Computed values

formula  symmetry  case  functional  remark  result
a-InGaZnO4 obtained at a quenching rate of 270 K ps⁻¹  -  O atom (neighbours Ga at 1.87 Å (which has 4 O), Ga at 1.88 Å (4 O), In at 2.13 Å (4 O)), pristine, quenched model 1  r²SCAN ΔSCF  not checked against measurements; a learned potential made the glass  ΔBE(O 1s) relative to the O mean in the defect-free film 0.79 eV
R-type MoS2 homobilayer with AbA BcB stacking  -  -1% in-plane biaxial strain, sites labeled bottom to top, uppercase for anions and lowercase for cations  HSE06 on r²SCAN+rVV10 geometries  not checked against measurements  computed energy band gap 1.99 eV
an isolated pair of neutral B and Rh atoms  -  lowest electronic state found, head-on collision, by centre-of-mass energy  scalar-relativistic Hartree-Fock  not checked against measurements  apsis of the collision at 1 eV 1.386 Å; apsis of the collision at 3 eV 1.306 Å; apsis of the collision at 10 eV 1.163 Å; apsis of the collision at 30 eV 0.994 Å; apsis of the collision at 100 eV 0.787 Å; apsis of the collision at 300 eV 0.583 Å
pristine rhodium (111) substrate  -  reacted SiH2(NMe2)2 (split into C4H12N2Si (on Rh) and 2 × H (on Rh)), adsorbed at an areal density of 1.01/nm²  r²SCAN on r²SCAN+rVV10 geometries  other products may be lower  work function Φ of the adsorbate/substrate system 3.76 eV
amorphous SiO2 bearing 4.1 OH groups per square nanometer  -  N atom (bonded to 2 C and Hf; one of 3 alike) of intact adsorbed Hf(NEtMe)4, adsorbed at an areal density of 0.69/nm²  HSE06 ΔSCF on r²SCAN+rVV10 geometries  not checked against measurements; one small patch, and a learned potential made the glass; the surface is metastable, as it has a lower form; at best metastable, as a reacted form is lower  binding-energy offset of the N 1s photoemission line from that of N bonded to one Hf and 2 C in Hf(NMeEt)4 gas 0.25 eV
bare (110) face of NiAl  -  C atom (in CO; bonded to O, and to Ni of the surface) of reacted CO2 (split into O (on Al and Ni) and CO (on Ni)), adsorbed at an areal density of 1.08/nm²  r²SCAN ΔSCF on r²SCAN+rVV10 geometries  its lab check passed, but had no case like this; other products may be lower  C 1s binding energy (referenced to the Fermi level, calibrated to one measured line) 286.17 eV
H atom transfer from adsorbed SiH3 to the Si-terminated (112) surface of tetragonal WSi2, leaving SiH2*  -  -  r²SCAN+rVV10//rev-vdW-DF2  the same calculation in rev-vdW-DF2 missed its lab check; no saddle, as the path falls straight to the products  energy of the highest point on the proposed path relative to the adsorbed reactant 0.19 eV
substitutional Se on the Sn site in a freestanding puckered SnSe monolayer  -  -  r²SCAN+rVV10  the same atoms are lower as another defect; one charge is never the lowest in HSE06 (negative U); such values missed their lab check  (+1/0) defect level above the top of the valence band -0.09 eV; donor ionization energy (+1/0) 1.48 eV; charge-state transition energy E(+1/0) on the absolute vacuum scale -4.74 eV
SiIOCH(CH3)2* → SiOCH(CH3)2* + I* on the Si-terminated C54-TiSi2(111) surface  -  -  harmonic transition-state theory on optB88-vdW//rev-vdW-DF2  the same calculation in rev-vdW-DF2 missed its lab check on barriers; no saddle, as the path falls straight to the products  lg(k_fwd/s⁻¹) at 200 °C 8.3; lg(k_fwd/s⁻¹) at 300 °C 9.0; lg(k_fwd/s⁻¹) at 400 °C 9.5; log10 kb (s⁻¹ per site, unit coverages) at 300 °C 9.9
reaction of HF with Ga(OH)2(NH2)(H2O) in water to give NH3 and GaF(OH)2(H2O)  -  in pure water, 1 M undissociated molecules, continuum solvation only  ωB97M-V/C-PCM//B3LYP-D4  checked against only a few measurements  ΔG_rxn at 25 °C -1.0 kJ/mol
C at the coincidence interface of Rh(111) with Si-terminated 3C-SiC(111)  -  one solute atom per 0.75 nm², matched at 4:3 surface cells, rotated by 30°, SiC strained by 0.7% and 0.7%  RPBE  not checked against measurements; an idealized interface, with no sites tried inside the SiC  impurity segregation energy at the preferred site with respect to an interstitial position in bulk Rh (negative = exothermic) -0.36 eV
F on O's site in amorphous In-Ga-Zn oxide (In:Ga:Zn = 1:1:4)  -  at an O site originally bonded to Ga at 1.84 Å, Ga at 1.88 Å, Zn at 2.02 Å, Zn at 2.25 Å, Fermi level at the conduction band minimum, against ½F2 and ½O2  HSE06 (relaxed in HSE06)  a learned potential made the glass; not checked against measurements; one site in one model; includes a lasting rearrangement of the glass  formation energy at charge +1 -0.87 eV; formation energy at charge -1 0.83 eV
Si  -  substitutional vanadium, charge 0, spin 1/2, about D2d symmetry, nucleus: Si with 4 Si at 2.36 Å, 5.94 Å from the atom with the most spin, mean of 4 alike  hybrid DFT (HSE06)  the ground state is unsure; sensitive to the k-mesh  Voronoi spin population of the atom -0.010 electrons; site-projected net spin of s character (PAW sphere) -0.001 electrons; site-projected net spin of p character (PAW sphere) -0.004 electrons
the gas-phase reaction ReCp(CO)2(PH3) → ReCp(CO)(PH3) + CO  -  -  a collision-limit estimate on r²SCAN-D4//PBE0-D3(BJ)  not checked against measurements; a ground state's spin is unsure  upper-limit estimate of log10(k∞ / s⁻¹) at T = 200 °C -17.2; upper-limit estimate of log10(k∞ / s⁻¹) at T = 300 °C -11.0; upper-limit estimate of log10(k∞ / s⁻¹) at T = 400 °C -6.6
adsorbed cyclo[C(C(CH)(CH2))CH(O)CHC(C)CHCH] on the Ru(0001) surface  -  -  rev-vdW-DF2  this method missed its lab check  formation energy taking CH4(g), H2O(g) and H2(g) as reference states 9.31 eV
Cl atom elimination from TaCl2Br3 upon gas-phase electron capture to leave the TaClBr3⁻ anion  -  -  PBE0-D3(BJ)//ωB97X-D3(BJ)  not checked against measurements  minimum energy thermochemically required for the reaction at 0 K 1.57 eV
an O vacancy near the interface of orthorhombic Hf0.5Zr0.5O2(100) on amorphous SiO2  -  0.7 Å into the orthorhombic Hf0.5Zr0.5O2 from interface 1, total charge 0, reaction: the O vacancy + H2 → 2 H on its cations  DFT (r2SCAN)  one path at one site in one model; the start was held apart, and is no minimum; the H2 is bound to the site; a doubtful saddle; no saddle lies above both ends; more than one step, with one saddle converged; only H's modes are counted; not checked against measurements  ZPE correction to the forward barrier (H) 0.000 eV; change in forward barrier height due to zero-point energy, deuterated 0.000 eV; zero-point correction to the reverse barrier with hydrogen -0.072 eV; ΔZPE of the reverse barrier with deuterium -0.051 eV; ΔZPE of reaction for H 0.072 eV; zero-point energy correction to the reaction energy, with deuterium 0.051 eV
ZrO2, tetragonal, S.G. P42/nmc, cation sites 6.25% Y and 6.25% Nb  -  zero external stress, random alloy modelled by one Zr28Y2Nb2O64 SQS  HSE06 on r²SCAN+rVV10 geometries  not checked against measurements  computed energy band gap (counting any defect levels) 4.86 eV
gas-phase ion-pair formation e⁻ + ZnMe(NCO) → ZnMe⁺ + NCO⁻ + e⁻  -  -  ωB97M-V//ωB97X-D3(BJ)  not checked against measurements  minimum energy thermochemically required for the reaction at 0 K 8.37 eV
clean germanium (100) surface with buckled Ge-Ge dimers and p(2×2) periodicity  -  etch step (*Ge)2(*GeBr)GeBr → the surface without it + GeBr2(g) (GeBr2 leaving, with its neighbour's Br; once the site has reacted with 1 Br2), 1.28 nm^2 surface supercell  HSE06-D3(BJ)//r²SCAN+rVV10  r2SCAN+rVV10 missed its lab check on barriers; a lower path may exist; for the first to leave a perfect terrace; the products lie above the transition state; the saddle covers only part of the step  barrier height 1.64 eV; effective activation energy Ea,eff (largest uphill climb from any state to a later one, desorption included) 4.34 eV
β-Si3N4(0001) surface with 6.0 NH2/nm² and 6.0 NH/nm²  -  reaction N-H* + AlMe3 → N-AlMe2* + CH4 (first ligand exchange), periodic surface cell, 1.50 nm²  HSE06-D3(BJ)//r²SCAN+rVV10  not checked against measurements  E_ads of the unreacted molecule (negative = bound) -1.57 eV; net reaction energy including product desorption, from separated reactants to separated products -1.40 eV; reaction energy for the lowest-energy site found, between separated reactants and separated products -1.84 eV; E_rxn with the gaseous product still adsorbed, relative to the separated reactants -1.55 eV; desorption energy of the gas-phase product 0.16 eV
HI adsorbed on hydroxylated m-ZrO2(-111), 4.5 bridging OH nm⁻²  -  coverage 0.75 per nm², reacted: split into I (on Zr) and H (on O), 1 I-H bond opened  RPBE-D3//r²SCAN+rVV10  not checked against measurements; other products may be lower  reaction energy for chemisorption from the gas, with reaction at the surface (negative = exothermic) -1.74 eV
the gas-phase dissociative electron attachment e⁻ + MoSCl4 → MoSCl3 + Cl⁻  -  -  ωB97M-V//ωB97X-D3(BJ)  not checked against measurements  minimum energy thermochemically required for the reaction at 0 K -1.61 eV
CH3O adlayer on Si-terminated NbSi2(10-12)  -  cell cross-section 1.53 nm^2  rev-vdW-DF2  not checked against measurements; the surface itself rearranges  adsorbate formation energy, averaged over all adsorbates at 7.8/nm², with respect to CH4(g), H2O(g) and H2(g) -0.02 eV; adsorbate formation energy, averaged over all adsorbates at 8.5/nm², with respect to CH4(g), H2O(g) and H2(g) 0.05 eV; adsorbate formation energy, averaged over all adsorbates at 9.1/nm², with respect to CH4(g), H2O(g) and H2(g) 0.14 eV; adsorbate formation energy, averaged over all adsorbates at 11.7/nm², with respect to CH4(g), H2O(g) and H2(g) 0.48 eV
Si3 W5  I4/mcm  tungsten self-interstitial (W_i)  RPBE + transition-state theory with r²SCAN vibrations  the same calculation in r2SCAN missed its lab check on diffusion in compounds; its lowest form is W on Si's site plus Si interstitial; a lower path may exist  log10 Dd ∥ c (defect diffusivity in cm²/s, T = 300 °C) -21.8
dissociative electron ionisation of an isolated HfCl2 molecule into HfCl⁺, atomic chlorine and 2 outgoing electrons  -  -  PBE0-D3(BJ)//ωB97X-D3(BJ)  not checked against measurements  minimum energy thermochemically required for the reaction at 0 K 12.17 eV
gas-phase reaction SeHPh → Se + C6H6  -  -  PBE0-D3(BJ)  not checked against measurements  ΔH_rxn at 298 K 163.7 kJ/mol; ΔS of reaction at T = 298 K and p = 1 bar 98 J/(mol K)
breakup of the free negative ion Al(NCO)⁻ into NCO and a singly charged aluminum anion  -  -  ωB97M-V//ωB97X-D3(BJ)  not checked against measurements; more diffuse functions might bind the anion more  0 K dissociation energy 5.12 eV
N vacancy with added O near the interface of SiO2 on the polar faces of GaN  -  1.3 Å into the GaN from its (0001) gallium-face interface with SiO2 (interface 1)  HISS  one site in one model; the defect moves or rebonds away from this site; not checked against measurements  energy required to remove the O atom to a free neutral atom at fixed defect charge +1 7.14 eV
amorphous In-Ga-Zn oxide (In:Ga:Zn = 3:1:1)  -  In atom (bonded to 5 O; to 6 O without the defect; 3.75 Å from the defect) at an O vacancy holding two H (charge +2; as one H on metal and a hydroxyl; the missing O was bonded to 3 In and 1 Ga; nearest metals Ga at 1.7 Å, In at 2.3 Å, In at 2.6 Å, In at 2.9 Å and In at 3.3 Å)  LAK on r²SCAN geometries  such values missed their lab check, which had only other elements; a learned potential made the glass  QCC C_Q for In-115 215 MHz
amorphous In-Ga oxide (In:Ga = 1:5)  -  O atom (neighbours Ga at 1.79 Å (which has 4 O), Ga at 1.82 Å (4 O); 3.7 Å from the defect) at an O vacancy (charge +2; the missing O was bonded to 4 Ga; nearest metals Ga at 2.2 Å, Ga at 2.2 Å, Ga at 2.5 Å, Ga at 2.7 Å and Ga at 3.5 Å)  HSE06 ΔSCF on r²SCAN geometries  not checked against measurements; a learned potential made the glass; without the cell's charged background, about 0.2 eV higher per unit of positive charge  ΔBE(O 1s) relative to the O mean in the defect-free film -0.92 eV
As DB (AsGaIn back-bonded) near Al2O3/In0.5Ga0.5As(001) with As termination  -  1.4 Å into the In0.5Ga0.5As from interface 2, the lower As-terminated (001) face of In0.5Ga0.5As against Al2O3, total charge 0, reaction: As• + NH3 → As-NH2 + H  DFT (r2SCAN)  one path at one site in one model; the bonds that change differ from those named; the released atom ends up bonded, not free; the products have a lower arrangement; only H's modes are counted, with one too many at the saddle; not checked against measurements  ZPE correction to the forward barrier (H) -0.161 eV; change in forward barrier height due to zero-point energy, deuterated -0.114 eV; zero-point correction to the reverse barrier with hydrogen -0.035 eV; ΔZPE of the reverse barrier with deuterium -0.025 eV; ΔZPE of reaction for H -0.126 eV; zero-point energy correction to the reaction energy, with deuterium -0.089 eV